Computed values

With AM05, we obtain for LaIn$_{2}$ (#227) a density of states N(E) averaged over approximately E$_{F}$ ± 0.2 eV of 0.617 states/eV per atom.
Calculations on Cu2IrGa (P4/mmm) with AM05 yield a density of states N(E) averaged over approximately E$_{F}$ ± 0.2 eV of 0.286 states/eV per atom and a mean carrier speed at the Fermi energy of 6.253 10⁵ m/s.
With SCAN, we obtain for Nb2MoCu (P4/mmm) a density of states N(E) averaged over approximately E$_{F}$ ± 0.2 eV of 0.796 states/eV per atom and a mean carrier speed at the Fermi energy of 3.554 10⁵ m/s.
With DFT (PBEsol), we obtain for W2RuNi (Pmm2) (-1% uniaxial strain along [001]) (remark: doubtful: the average over energy may be far from the value at the Fermi level itself, and can even change the other way) a density of states N(E) averaged over approximately E$_{F}$ ± 0.2 eV of 0.879 states/eV per atom.
With r²SCAN+SOC, we obtain for Pd$_{4}$AuIn (#12) (under 6 GPa) a density of states N(E) averaged over approximately E$_{F}$ ± 0.2 eV of 0.405 states/eV per atom.
Calculations on Cu2CdPbTe4 (I-42m) with DFT (r2SCAN) yield a density of states N(E) averaged over approximately E$_{F}$ ± 0.2 eV of 0.213 states/eV per atom.
Calculations on ZrMo$_{3}$C$_{2}$N$_{2}$ (#47) with DFT-LDA yield a density of states N(E) averaged over approximately E$_{F}$ ± 0.2 eV of 0.667 states/eV per atom.
With DFT (PBEsol), we obtain for MgCdZn$_{2}$ (#119) a density of states N(E) averaged over approximately E$_{F}$ ± 0.2 eV of 0.321 states/eV per atom, a mean carrier speed at the Fermi energy of 11.89 10⁵ m/s, an isotropic shear modulus μ (Hill approximation) of 10.82 GPa, a VRH-averaged elastic modulus E of 30.67 GPa, an elastic stiffness constant C$_{11}$ of 78.04 GPa and an elastic stiffness constant C$_{12}$ of 62.84 GPa.
With r²SCAN+SOC, we obtain for Zr$_{4}$PdAu (#97) (at the lattice parameters of Zr$_{4}$PdCu) a density of states N(E) averaged over approximately E$_{F}$ ± 0.2 eV of 0.910 states/eV per atom.
Calculations on MgMoIr$_{2}$ (#123) with hybrid DFT (HSE06) yield a density of states N(E) averaged over approximately E$_{F}$ ± 0.2 eV of 0.416 states/eV per atom and a mean carrier speed at the Fermi energy of 7.641 10⁵ m/s.
Calculations on TaNi$_{3}$ (#223) with WC yield a density of states N(E) averaged over approximately E$_{F}$ ± 0.2 eV of 0.916 states/eV per atom.
With DFT-LDA, we obtain for TaWC (#8) a density of states N(E) averaged over approximately E$_{F}$ ± 0.2 eV of 0.374 states/eV per atom.
With mBEEF, we obtain for Y2PtSi (Amm2) a density of states N(E) averaged over approximately E$_{F}$ ± 0.2 eV of 0.701 states/eV per atom and a mean carrier speed at the Fermi energy of 2.924 10⁵ m/s.
Calculations on Sc2InTe (R3m) (on the lattice of Sc2InSe) with DFT (PBEsol) yield a density of states N(E) averaged over approximately E$_{F}$ ± 0.2 eV of 0.716 states/eV per atom, a polarization-averaged intraband plasma energy of 2.988 eV, an intraband plasma frequency ω$_{p}$ (E ∥ ab) of 3.097 eV, a bare c-axis plasma frequency ω$_{p}$,c of 2.758 eV, a product of resistivity and electron mean free path, averaged over directions of 18.79 10⁻¹⁶ Ω m² and a product of resistivity and electron mean free path in the ab plane of 16.60 10⁻¹⁶ Ω m².
Calculations on NbWTa2Si4 (Pmm2) with r²SCAN+D3(BJ)+SOC yield a density of states N(E) averaged over approximately E$_{F}$ ± 0.2 eV of 0.419 states/eV per atom.
Calculations on BaSrCu3O5 (Amm2) (-1% biaxial strain in the (001) plane) with DFT (PBEsol) yield a density of states N(E) averaged over approximately E$_{F}$ ± 0.2 eV of 0.325 states/eV per atom, a ΔE vs. the undeformed cell of 1.420 meV/atom and a half-trace of the in-plane stress tensor (compression negative) of -1.602 GPa.
With hybrid DFT (HSE06), we obtain for PdNiIn$_{2}$ (#225) a density of states N(E) averaged over approximately E$_{F}$ ± 0.2 eV of 0.292 states/eV per atom and a mean carrier speed at the Fermi energy of 11.86 10⁵ m/s.
Calculations on LaV$_{2}$Si$_{2}$C (#123) with BEEF-vdW yield a density of states N(E) averaged over approximately E$_{F}$ ± 0.2 eV of 0.643 states/eV per atom.
With hybrid DFT (HSE06), we obtain for Y$_{3}$Ag$_{2}$Al (#123) a density of states N(E) averaged over approximately E$_{F}$ ± 0.2 eV of 0.425 states/eV per atom.
Calculations on CaPtMnSi2 (I-4m2) with optB88-vdW yield a density of states N(E) averaged over approximately E$_{F}$ ± 0.2 eV of 0.735 states/eV per atom, a spin polarisation near the Fermi level of -49.92 % and a maximum site-projected spin moment of 1.342 μ_B.
With r²SCAN+SOC, we obtain for Ir$_{3}$In$_{2}$Al (#123) ((001)-plane biaxial strain: +2.4%) a density of states N(E) averaged over approximately E$_{F}$ ± 0.2 eV of 0.314 states/eV per atom, a ΔE vs. the undeformed cell of 12.81 meV/atom and a half-trace of the in-plane stress tensor (compression negative) of 5.392 GPa.
With DFT (PBEsol), we obtain for TaV$_{5}$Rh$_{2}$ (#115) a density of states N(E) averaged over approximately E$_{F}$ ± 0.2 eV of 0.812 states/eV per atom, an isotropic shear modulus μ (Hill approximation) of 110.9 GPa, a VRH-averaged elastic modulus E of 287.6 GPa, an elastic stiffness constant C$_{11}$ of 440.5 GPa, an elastic stiffness constant C$_{12}$ of 134.7 GPa and an elastic stiffness constant C$_{13}$ of 133.6 GPa.
Calculations on In$_{3}$NAs$_{2}$ (#156) (-1.5% [0001] uniaxial strain) with optB88-vdW yield a density of states N(E) averaged over approximately E$_{F}$ ± 0.2 eV of 0.124 states/eV per atom.
With HSE03, we obtain for BaGeSb (#187) (at the lattice parameters of BaGeAs) a density of states N(E) averaged over approximately E$_{F}$ ± 0.2 eV of 0.472 states/eV per atom.
Calculations on Ti$_{3}$Te (#194) with HSE12s yield a density of states N(E) averaged over approximately E$_{F}$ ± 0.2 eV of 0.828 states/eV per atom.
Calculations on ZrPt$_{4}$Sn (#216) with BEEF-vdW yield a density of states N(E) averaged over approximately E$_{F}$ ± 0.2 eV of 0.576 states/eV per atom, an isotropic shear modulus μ (Hill approximation) of 52.49 GPa, a VRH-averaged elastic modulus E of 142.8 GPa, an elastic stiffness constant C$_{11}$ of 220.5 GPa, an elastic stiffness constant C$_{12}$ of 144.4 GPa and an elastic stiffness constant C$_{44}$ of 65.11 GPa.
With DFT-LDA, we obtain for PdPtIn$_{2}$ (#225) (at the lattice parameters of PdNiIn$_{2}$) a density of states N(E) averaged over approximately E$_{F}$ ± 0.2 eV of 0.306 states/eV per atom and a mean carrier speed at the Fermi energy of 11.13 10⁵ m/s.
Calculations on Mo$_{2}$H (#12) (at the lattice parameters of V$_{2}$H) with HSEsol yield a density of states N(E) averaged over approximately E$_{F}$ ± 0.2 eV of 0.520 states/eV per atom and a mean carrier speed at the Fermi energy of 6.700 10⁵ m/s.
With HISS, we obtain for Ir5Al4Ge (P4/mmm) (+2% uniaxial strain along [110]) a density of states N(E) averaged over approximately E$_{F}$ ± 0.2 eV of 0.188 states/eV per atom, a ΔE vs. the undeformed cell of 5.180 meV/atom and a longitudinal stress in uniaxial tension (+) or compression (−) of 6.075 GPa.
Calculations on LiCaZnF6 (P312) with revTPSS (remark: doubtful: a missing or small moment may come from starting with too little spin, or none) yield a density of states N(E) averaged over approximately E$_{F}$ ± 0.2 eV of 1.040 states/eV per atom.
Calculations on NbCu$_{5}$ (#216) (under 6 GPa) with hybrid DFT (HSE06) yield a density of states N(E) averaged over approximately E$_{F}$ ± 0.2 eV of 0.358 states/eV per atom.
Calculations on Mg$_{4}$PtCuGe$_{2}$ (#187) with r²SCAN+SOC yield a density of states N(E) averaged over approximately E$_{F}$ ± 0.2 eV of 0.309 states/eV per atom.